Simulation summary

Compound, Space group, System, Method, Remark, Calculated band gap [eV], observed
MgCl2, P42/mnm, -, GW (G0W0@LDA), -, 7.10, MgCl2 (R-3m): band gap = 9.2 eV
Sn3GeSi2N8, Pm, -1% biaxial strain parallel to (100), DFT (PBE), -, 1.08, -
R-diniobium pentoxide, -, "under biaxial strain of +2% in the (001) plane, other dimensions fixed", HSE06@PBE, doubtful: the result may owe much to the strain of another method's geometry, 4.27, unstrained Nb2O5 (phase not stated): band gap = 3.4 eV (approximate)
sodium trifluorozincate, Pnma, "under biaxial strain of +3% in the (001) plane, other dimensions fixed", DFT (r2SCAN), -, 4.45, -
SiGe, R-3m, +1% uniaxial strain along [11-20], HSE03, -, 0.80, "Si0.5Ge0.5 (alloy, amorphous): optical gap = 1.45 eV (film, hydrogenated a-Si,Ge:H, about 50 at.% Ge, glow discharge, Tauc plot)"
cubic perovskite CsCaF3, Pm-3m, +1.12% shear strain between [110] and [001], DFT (PBEsol), -, 7.05, -
Ge3Sb2S3Te3, Cm, +0.75% biaxial strain parallel to (100), DFT (PBEsol), -, 0.20, -
HfO2, P42/nmc, -, hybrid DFT (HSE06), -, 6.37, HfO2 (phase not stated): band gap = 5.8 eV
CsNaClI, P4/mmm, -, hybrid DFT (HSE06), -, 4.47, -
NbTiO4, P21, lattice fixed to that of YNbO4, HSE03, -, 0.00, -
ScMgGe2, Amm2, -, DFT (r2SCAN), -, 0.00, -
CsKF2, R-3m, -, PW91, -, 5.67, -
CdTl2GeTe4, I-42m, -, DFT (PBEsol), -, 0.00, -
SnSi2O6, C222, -, PBE+U, -, 3.23, -
Sc2Te2ClI, P3m1, -, optB88-vdW, -, 1.04, -
Bi2AlGa, P-4m2, lattice fixed to that of GaAlSb2, PBE+D3(BJ), -, 0.00, -
GeSi2O6, C2, "+1% biaxial strain in the (001) plane, other dimensions held", DFT-LDA, -, 4.67, -
InTlN2, P3m1, +1% biaxial strain parallel to (10-10), PBEsol+D3(BJ), -, 0.00, -
NiIrGeSi, Pmc21, "+3.6% [001] uniaxial strain, lateral dimensions fixed", DFT (r2SCAN), -, 0.00, -
GaNaK2As2, Ibam, -3% biaxial strain parallel to (001), PBE0@PBE, -, 2.45, -
NbTaLi2O6, R3, -, revTPSS, -, 3.56, -
Bi2Sb2S3Te3, R3m, "+3% biaxial strain in the (001) plane, other dimensions held", hybrid DFT (HSE06), -, 0.56, -
Sc2ZrN2S2, P-6m2, -, HSEsol, -, 1.58, -
TaNbC2, P-6m2, -, DFT (r2SCAN), -, 0.00, -
Sc2GaAlO6, Cm, on the lattice of In2GaAlO6, DFT (PBEsol), -, 2.78, -
Sr2HfSnO6, I4/m, -, mBJ, -, 5.88, -
Ir2RuSc3P3, Amm2, "under biaxial strain of +2% in the (010) plane, other dimensions fixed", DFT-LDA, -, 0.00, -
Ga2Y, P6/mmm, -, DFT (PBE), -, 0.00, "band gap = 0 eV (C32, a metal, no gap)"
tin(IV) oxide, Fd-3m, -, DFT (PBE), -, 1.62, "SnO2 (tetragonal, P42/mnm): band gap = 3.6 eV"
AlGaInP3, Cm, under uniaxial strain of -4.5% in the [010] direction, GW (G0W0@PBE), -, 1.78, -
Heusler SnAg2Li, -, -, PW91, -, 0.00, -
Ni2PdTiSi4, Pm, -, revPBE, -, 0.00, -